bare amorphous Al2O3, surface Al atom (bonded to 3 O, and to F of the adsorbate; 0.2 Å below the adsorbate-free surface's top heavy atom) beside reacted WF6 (split into F5W (on Al and O) and F (on Al)), coverage 0.90 per nm² by PBEsol ΔSCF on r2SCAN+rVV10 geometries (remark: its lab check passed, but had no case like this; one small patch, and a learned potential made the glass; its calibration, in a metal, may not carry over; other products may be lower) => Al 2p3/2 binding energy (referenced to the vacuum level of the adsorbate-free surface, calibrated to one measured line) 80.27 eV
bare Al(111), surface Al atom (bonded to 9 Al, and to O of the adsorbate; level with the adsorbate-free surface's top heavy atom) beside reacted W(CO)6 (split into C6O5W (on Al) and O (on Al)), coverage 0.91 per nm² by r2SCAN ΔSCF on r2SCAN+rVV10 geometries (remark: its lab check passed, but had no case like this; other products may be lower) => Al 2p3/2 binding energy (referenced to the Fermi level, calibrated to one measured line) 73.08 eV, Al 2p3/2 relative binding energy (substrate line set to zero) 0.43 eV, Al 2p3/2 initial-state shift vs. the substrate line 0.31 eV, Al 2p3/2 core-level shift from the substrate line (final-state part only) 0.12 eV
AlN(0001) slab with three F adatoms per four first-layer Al atoms, surface Al atom (bonded to F and 3 N; 1.7 Å below the adsorbate-free surface's top heavy atom; one of 2 alike) beside intact adsorbed MoO2Cl2, coverage 1.00 per nm² by PBEsol ΔSCF on r2SCAN+rVV10 geometries (remark: its lab check passed, but had no case like this; the slab has an unscreened polarization field; the slab's own field lowers the top's lines by roughly 0.55 eV against the substrate's; its calibration, in a metal, may not carry over; a bond of the surface opens) => Al 2p3/2 binding energy (referenced to the vacuum level of the adsorbate-free surface, calibrated to one measured line) 79.35 eV
clean Cu(111), Al atom (in C2H6Al; bonded to 2 C, and to 3 Cu of the surface) of the adsorbed product of the step AlMe3 → AlMe2* + Me*, coverage 1.14 per nm² by r2SCAN ΔSCF on r2SCAN+rVV10 geometries (remark: its lab check passed, but had no case like this; its calibration, in a metal, may not carry over; the product may have lower forms) => Al 2p3/2 binding energy (referenced to the Fermi level, calibrated to one measured line) 72.34 eV
Si(100)-(2×1), with one OH and one H on each dimer, and every OH on the same side of the row, Al atom (bonded to 3 N, and to O of the surface) of intact adsorbed Al(NMe2)3, coverage 0.85 per nm² by r2SCAN ΔSCF on r2SCAN+rVV10 geometries (remark: its lab check passed, but had no case like this; the surface is metastable, as it has a lower form; its calibration, in a metal, may not carry over; at best metastable, as a reacted form is lower) => Al 2p3/2 binding energy (referenced to the vacuum level of the adsorbate-free surface, calibrated to one measured line) 77.48 eV
bare Ge(100) in the p(2×2) buckled-dimer reconstruction, Al atom (in C2H6Al; bonded to 2 C, and to 2 Ge of the surface) of the adsorbed product of the step AlMe3 → AlMe2* + Me*, coverage 0.78 per nm² by HSE06 ΔSCF on r2SCAN+rVV10 geometries (remark: its lab check passed, but had no case like this; its calibration, in a metal, may not carry over; the product may have lower forms) => Al 2p3/2 binding energy (referenced to the vacuum level of the adsorbate-free surface, calibrated to one measured line) 77.17 eV
fluorinated (001)-oriented m-HfO₂ slab with 7.6 bridge-bonded F atoms per nm², Al atom (bonded to 3 Cl, and to O of the surface) of intact adsorbed AlCl3, coverage 0.95 per nm² by PBEsol ΔSCF on r2SCAN+rVV10 geometries (remark: its lab check passed, but had no case like this; one of several forms of this termination; the surface is metastable, as it has a lower form; its calibration, in a metal, may not carry over) => Al 2p3/2 binding energy (referenced to the vacuum level of the adsorbate-free surface, calibrated to one measured line) 80.48 eV
TiN(111), with a full layer of NH in the places of the next N, Al atom (in C4H10AlO; bonded to O and C, and to 2 N of the surface) of the adsorbed product of the step N-H* + AlMe2(OiPr) → N-AlMe(OiPr)* + CH4, coverage 1.08 per nm² by r2SCAN ΔSCF on r2SCAN+rVV10 geometries (remark: its lab check passed, but had no case like this; an idealized termination; its calibration, in a metal, may not carry over; the product may have lower forms; the hole is probably overscreened in this small cell) => Al 2p3/2 binding energy (referenced to the Fermi level, calibrated to one measured line) 73.43 eV